Simulation summary

The reaction Si-H* + SiPh(OMe)3 → Si-SiPh(OMe)2* + MeOH (ligand exchange on a hydrogen-ended surface) on Si(100)-(2×1), with one H on each dimer atom (1.18 nm² cell) was studied in HSE06-D3(BJ)//r2SCAN+rVV10 (remark: not checked against measurements), where its reactant adsorption energy (negative if bound) equals -0.69 eV, its overall reaction energy, from separated reactants to separated products equals 0.25 eV, its E_rxn with the gaseous product still adsorbed, relative to the separated reactants equals -0.06 eV and its energy of desorption of the gaseous product equals 0.32 eV.

The etch step Cl2(g) → Cl (on 1 Hf and 1 O) + Cl (on 2 Hf) (Cl2 breaking its Cl-Cl bond) on bare monoclinic HfO2(001) (1.06 nm² cell) was studied in ωB97M-V//r2SCAN+rVV10 (remark: not checked against measurements; the surface is metastable, as it has a lower form), where its reactant adsorption energy before reaction (negative means binding) equals -0.50 eV and its energy of reaction, separated reactants to product equals -1.87 eV.

The reaction Al(CH3)3(g) + H* → Al(CH3)2* + CH4(g) (exchange with a surface group; the two bonds swap partners) at a surface Si atom on H-covered 4H-SiC(0001) (surface supercell of 0.98 nm²) was studied in rev-vdW-DF2//r2SCAN+rVV10 (remark: not checked against measurements), where its reactant adsorption energy (negative if bound) equals -0.37 eV, its overall reaction energy, from separated reactants to separated products equals -0.32 eV, its E_rxn with the gaseous product still adsorbed, relative to the separated reactants equals -0.45 eV and its energy of desorption of the gaseous product equals 0.12 eV.

Within RPBE//r2SCAN+rVV10, the ligand transfer F* + SiHCl(CH3)2 → Cl* + SiHF(CH3)2, which hands Cl to a top Mg atom (originally bonded to 5 F) on MgF2(110) (1.58 nm² cell) (remark: not checked against measurements) is found to have a reactant adsorption energy before reaction (negative means binding) of -0.12 eV and an energy change from the separated reactants to the products as adsorbed, desorption not included of 0.49 eV.

The reaction O-H* + Sn(NMe2)4 → O-Sn(NMe2)3* + HNMe2 (first ligand exchange) on α-cristobalite SiO2(101) surface with a single-silanol density of 4.9 nm⁻² (surface supercell of 1.63 nm²) was studied in r2SCAN+rVV10 (remark: not checked against measurements), where its reactant adsorption energy (negative if bound) equals -1.42 eV, its overall reaction energy, from separated reactants to separated products equals -1.48 eV, its E_rxn with the gaseous product still adsorbed, relative to the separated reactants equals -2.15 eV and its energy of desorption of the gaseous product equals 0.67 eV.

Within rev-vdW-DF2//r2SCAN+rVV10, the reaction MoF6 → MoF5* + F* (dissociative adsorption) on adsorbate-free Rh(111) (surface supercell of 0.99 nm²) (remark: not checked against measurements; its electronic state is in doubt; r2SCAN+rVV10's magnetism here may be an artefact) is found to have a reactant adsorption energy (negative if bound) of -0.88 eV, a product energy referenced to the separated reactants of -0.50 eV and a reaction energy relative to the separated reactants, product at the best site found of -0.57 eV.

Within r2SCAN+rVV10, the reaction Si2H6(g) → SiH3* + SiH3* (dissociative adsorption; SiH3 goes to the P atom and SiH3 to the In atom) at the two atoms of one dimer (bare In and bare P) on bare InP (001) slab with a mixed-dimer 2×4 reconstruction (surface supercell of 2.77 nm²) (remark: not checked against measurements) is found to have a reactant adsorption energy (negative if bound) of -0.34 eV and a product energy referenced to the separated reactants of -0.05 eV.

Within RPBE//r2SCAN+rVV10, the reaction O-H* + ZrCp(NMe2)3 → O-Zr(C5H5)(NMe2)2* + HNMe2 (first ligand exchange) on hydroxyl-terminated α-Al2O3(0001), 15.3 bridging OH per nm² (surface supercell of 1.37 nm²) (remark: not checked against measurements) is found to have a reactant adsorption energy (negative if bound) of 0.78 eV, an overall reaction energy, from separated reactants to separated products of 0.82 eV, an overall reaction energy at the best site found, separated reactants to separated products of 0.82 eV and an E_rxn with the gaseous product still adsorbed, relative to the separated reactants of 2.21 eV.

The reaction Ge-H* + WF6 → Ge-WF5* + HF (ligand exchange on a hydrogen-ended surface) on Ge(100)-(2×1), with one H on each dimer atom (1.28 nm² cell) was studied in HSE06-D3(BJ)//r2SCAN+rVV10 (remark: not checked against measurements), where its reactant adsorption energy (negative if bound) equals -0.41 eV, its overall reaction energy, from separated reactants to separated products equals 0.49 eV, its E_rxn with the gaseous product still adsorbed, relative to the separated reactants equals 0.35 eV and its energy of desorption of the gaseous product equals 0.14 eV.

The reaction GeH4(g) + H* → GeH3* + H2(g) (exchange with a surface group; the molecule's Ge atom gives one of its own H atoms to the leaving group, and takes the surface's) at a surface Si atom on H-covered Si(001)-(2×1) whose reaction site has one Ge atom directly underneath (surface supercell of 2.36 nm²) was studied in HSE06-D3(BJ)//r2SCAN+rVV10 (remark: not checked against measurements), where its reactant adsorption energy (negative if bound) equals -0.30 eV, its overall reaction energy, from separated reactants to separated products equals -0.41 eV, its E_rxn with the gaseous product still adsorbed, relative to the separated reactants equals -0.47 eV and its energy of desorption of the gaseous product equals 0.06 eV.

Within r2SCAN+rVV10, the ligand transfer F* + Zn(C2H5)2 → C2H5* + ZnF(C2H5), which hands C2H5 to a top Ga atom (originally bonded to 3 F and 2 O) on fluorinated β-Ga2O3(010), with 11.6 F per nm² (1.37 nm² cell) (remark: not checked against measurements; its electronic state is in doubt; the surface is metastable, as it has a lower form) is found to have a reactant adsorption energy before reaction (negative means binding) of -0.91 eV.

The etch step SF6(g) → 3 F (each on 1 W) + SF3 (near the surface, with no covalent bond to it), where the SF3 is held as a cation (SF6 breaking its S-F bond) on bare WC(0001), ending in W (0.88 nm² cell) was studied in RPBE//r2SCAN+rVV10 (remark: not checked against measurements), where its reactant adsorption energy before reaction (negative means binding) equals 0.17 eV and its energy of reaction, separated reactants to product equals -3.20 eV.

Within r2SCAN+rVV10, the ligand transfer F* + Si(CH3)4 → CH3* + SiF(CH3)3, which hands CH3 to a top Al atom (originally bonded to 5 F) on (11-20) face of alpha-AlF3 (cell area 1.39 nm²) (remark: not checked against measurements) is found to have a reactant adsorption energy before reaction (negative means binding) of -0.68 eV, a net reaction energy including product desorption, relative to the separated reactants of 0.18 eV, an energy change from the separated reactants to the products as adsorbed, desorption not included of -0.68 eV and a ΔE_des of the gaseous product of 0.86 eV.

The reaction O-H* + SiH3(NiPr2) → O-SiH3* + HNiPr2 (first ligand exchange) on amorphous InGaZnO4 with 6.9 OH per nm² (1.16 nm² cell) was studied in HSE06-D3(BJ)//r2SCAN+rVV10 (remark: not checked against measurements; one patch of a glass that a learned potential made), where its reactant adsorption energy (negative if bound) equals -0.99 eV, its overall reaction energy, from separated reactants to separated products equals -0.78 eV and its overall reaction energy at the best site found, separated reactants to separated products equals -0.96 eV.

Within RPBE//r2SCAN+rVV10, the etch step CH2F2(g) → CH2F (on 1 O) + F (on 1 Zr) (CH2F2 breaking its C-F bond) on ZrO2(-111) (monoclinic, clean surface) (in-plane cell area of 1.33 nm²) (remark: not checked against measurements) is found to have an E_ads of the reactant (negative if bound) of 0.05 eV and a relative energy of the product (separated reactants = 0) of -1.28 eV.

Within HSE06-D3(BJ)//r2SCAN+rVV10, the reaction O-H* + MgCp2 → O-Mg(C5H5)* + CpH (first ligand exchange) on hydroxylated MgO(111), with 13.1 bridging OH per nm² (0.91 nm² cell) (remark: not checked against measurements) is found to have a reactant adsorption energy (negative if bound) of -1.96 eV, an overall reaction energy, from separated reactants to separated products of -1.07 eV, an E_rxn with the gaseous product still adsorbed, relative to the separated reactants of -1.52 eV and an energy of desorption of the gaseous product of 0.45 eV.

Within rev-vdW-DF2//r2SCAN+rVV10, the etch step (*N)2(*NH)GeF + HCl(g) → (*N)2GeClF···*NH2 (HCl adding across the Ge-N back bond (to *NH); Ge in place of the reacting Si atom) on (0001)-oriented β-Si3N4 covered by NH2 and NH species at respective areal densities of 6.0 and 6.0 per nm² (in-plane cell area of 1.50 nm²) (remark: not checked against measurements; a proton is already shared or passed in the adsorbed state) is found to have an E_ads of the reactant (negative if bound) of -0.95 eV.

Within rev-vdW-DF2//r2SCAN+rVV10, the reaction N-H* + HfCl4 → N-HfCl3* + HCl (first ligand exchange) on θ-TaN(0001), with a full layer of NH in the places of the next N (0.89 nm² cell) (remark: not checked against measurements; its electronic state is in doubt) is found to have a reactant adsorption energy (negative if bound) of -1.11 eV, an overall reaction energy, from separated reactants to separated products of -0.79 eV, an E_rxn with the gaseous product still adsorbed, relative to the separated reactants of -1.22 eV and an energy of desorption of the gaseous product of 0.43 eV.

Within RPBE//r2SCAN+rVV10, the reaction SiH2Cl2(g) → SiHCl2* + H* (dissociative adsorption) at the two atoms of one dimer (bare Si and bare Si) on clean Si0.25Ge0.75(001)-2×1, strained to the lattice of Si (−3.0%) (2.36 nm² cell) (remark: not checked against measurements; one random arrangement of the alloy) is found to have a reactant adsorption energy (negative if bound) of 0.16 eV and a product energy referenced to the separated reactants of -1.53 eV.

The ligand transfer F* + BCl3 → Cl* + BFCl2, which hands Cl to a top In atom (originally bonded to 3 O and 3 F) on bixbyite-structure In2O3(111) fluorinated to 3.4 F per nm² (cell area 1.78 nm²) was studied in rev-vdW-DF2//r2SCAN+rVV10 (remark: not checked against measurements), where its reactant adsorption energy before reaction (negative means binding) equals -1.47 eV, its net reaction energy including product desorption, relative to the separated reactants equals -0.92 eV, its energy change from the separated reactants to the products as adsorbed, desorption not included equals -1.07 eV and its ΔE_des of the gaseous product equals 0.15 eV.

The ligand transfer O* + SOCl2 → O-SOCl* + Cl*, which hands Cl to a top Zn atom (originally bonded to 3 O) on bare (10-10) face of hexagonal wurtzite ZnO (cell area 1.34 nm²) was studied in HSE06-D3(BJ)//r2SCAN+rVV10 (remark: not checked against measurements), where its reactant adsorption energy before reaction (negative means binding) equals -0.98 eV, its energy of reaction, separated reactants to product equals -3.14 eV and its reaction energy relative to the separated reactants, at the most favorable site found equals -3.20 eV.

Within r2SCAN+rVV10, the reaction AsH3(g) → AsH2* + H* (dissociative adsorption; AsH2 goes to the Ge atom and H to the Sn atom) at the two atoms of one dimer (bare Ge and bare Sn) on clean Ge(001)-(2×1) surface (surface supercell of 2.56 nm²) (remark: not checked against measurements) is found to have a reactant adsorption energy (negative if bound) of -0.87 eV and a product energy referenced to the separated reactants of -1.39 eV.

The reaction N-H* + TiCl4 → N-TiCl3* + HCl (first ligand exchange) on AlN(10-10), with one NH2 on each top Al and one H on each top N (0.93 nm² cell) was studied in ωB97M-V//r2SCAN+rVV10 (remark: not checked against measurements), where its reactant adsorption energy (negative if bound) equals -1.75 eV.